diffusion of the pair of substitutional Cl and a vacancy on Cu sites along the Σ5 (310)[001] symmetric tilt grain boundary in θ-CuAl2 was studied in DFT (PBEsol) (remark: not checked against measurements; a lower path may exist), where its migration barrier (along [001]) equals 1.54 eV.

diffusion of the pair of substitutional Ti and a vacancy on Si sites along the Σ11 (113)[1-10] symmetric tilt grain boundary in fluorite CoSi2 was studied in DFT (PBEsol) (remark: not checked against measurements; a lower path may exist), where its migration barrier (along [1-10]) equals 3.05 eV, its migration barrier (along [33-2]) equals 3.19 eV, its migration barrier in the easiest direction minus the bulk's equals 1.09 eV and its migration barrier in the easiest direction minus the bulk's, plus the segregation energy equals -1.79 eV.

Within DFT (PBEsol), diffusion of the pair of substitutional P and a vacancy on Si sites in bulk tetragonal WSi2 (remark: the same calculation in r2SCAN missed its lab check) is found to have a migration barrier of 0.96 eV.

Rh diffusing by the vacancy mechanism in zirconium carbide in Fm-3m (Zr-site substitutional–vacancy pair, vacancy also on the Zr site) was studied in RPBE on r2SCAN geometries (remark: not checked against measurements; a lower path may be missing; activation energies built on it missed their lab check), where its migration barrier (in all three dimensions) equals 5.43 eV and its top of the highest hop in which the guest moves (above the lowest guest-vacancy pair) equals 4.98 eV.